DFT results

We ran DFT (PBEsol) on Ge2NOP [Cc, #9] and found that its Hill-averaged shear modulus GH is 38.24 GPa, its Young's modulus (Voigt–Reuss–Hill average) is 90.83 GPa, its ν (Hill average) is 0.188, its speed of sound (longitudinal, polycrystalline) is 4.890 km s⁻¹ and its aggregate shear-wave velocity VS is 3.032 km s⁻¹.
When a nanosheet of gamma-gallium selenide (layer count 2) is calculated with DFT (LDA), the CBM depth below vacuum is 4.39 eV. In the lab, GaSe (phase not stated) shows an electron affinity of 3.35 eV.
We ran PBE+D3(BJ) on a nanosheet of h-gallium telluride (1-layer-thick film) and found that its formation energy is -0.24 eV/atom.
We ran SevenNet-l3i5 (machine-learned potential) on neutral V(Al) in MgCu2-type Al2Ca (supercell of 24 atoms, under aluminum-rich conditions) and found that its E_form is 1.01 eV.